DFT results

SnVO<sub>4</sub> in Cmmm, no. 65 was studied in r2SCAN+U+rVV10, where its ΔH<sub>f</sub> equals -2.20 eV/atom.

Within r2SCAN meta-GGA, CuSi35C36 in P3m1 is found to have a ΔH<sub>f</sub> of -0.22 eV/atom.

Within r2SCAN meta-GGA, PmAg<sub>3</sub>Te<sub>3</sub> in R-3, no. 148 is found to have a ΔH<sub>f</sub> of -0.69 eV/atom.

Ba<sub>7</sub>CaGa<sub>32</sub>O<sub>56</sub> in C2, no. 5 was studied in r2SCAN meta-GGA, where its ΔH<sub>f</sub> equals -2.29 eV/atom.

Ti<sub>3</sub>SiO in Cmcm, no. 63 was studied in r2SCAN meta-GGA, where its ΔH<sub>f</sub> equals -1.60 eV/atom.

Within r2SCAN meta-GGA, Ru<sub>2</sub>NbGe in I4/mmm, no. 139 is found to have a ΔH<sub>f</sub> of -0.33 eV/atom.

tetragonal thallium indium ditelluride in I4/mcm, no. 140 was studied in r2SCAN meta-GGA, where its ΔH<sub>f</sub> equals -0.49 eV/atom.

Within r2SCAN meta-GGA, Sr<sub>4</sub>(CN<sub>2</sub>)N<sub>2</sub> in Pnma, no. 62 is found to have a ΔH<sub>f</sub> of -0.84 eV/atom.

W<sub>2</sub>Si in I4/mcm, no. 140 was studied in r2SCAN meta-GGA, where its ΔH<sub>f</sub> equals -0.14 eV/atom.

CdZnSeS in I2<sub>1</sub>2<sub>1</sub>2<sub>1</sub>, no. 24 was studied in r2SCAN meta-GGA, where its ΔH<sub>f</sub> equals -0.84 eV/atom.

calcite-type aluminum orthoborate in R-3c, no. 167 was studied in r2SCAN meta-GGA, where its ΔH<sub>f</sub> equals -2.96 eV/atom.

Tm<sub>3</sub>Ni<sub>6</sub>Si<sub>2</sub> in Im-3m, no. 229 was studied in r2SCAN meta-GGA, where its ΔH<sub>f</sub> equals -0.71 eV/atom.